First-principles data

Compound  Symmetry  Theory  Result
YRhSi  P21/c  DFT-r2SCAN  orbital-resolved DOS at E_F for Y 4d (eV⁻¹ per Y atom) 0.46; orbital-resolved DOS at E_F for Rh 4d (eV⁻¹ per Rh atom) 0.29; orbital-resolved DOS at E_F for Si 3p (eV⁻¹ per Si atom) 0.24
In14SnSb  Amm2  DFT-r2SCAN  volume 27.0 Å^3/atom
Y6VBi2  P-62m  r2SCAN+rVV10  main component V_zz of the EFG tensor at V 3.01 ×10²¹ V/m²; asymmetry parameter η of the V EFG tensor 0.00; V NQCC (absolute value) 3.79 MHz; position of the highest-frequency peak in the vanadium NQR spectrum 0.811 MHz; main component V_zz of the EFG tensor at Bi -0.61 ×10²¹ V/m²; asymmetry parameter η of the Bi EFG tensor 0.00
SrAuScTe3  Pnma  r2SCAN+rVV10  m_e*[010] 0.41 m0; effective electron mass in the a direction 1.8 m0; electron mass parallel to the c-axis 4.7 m0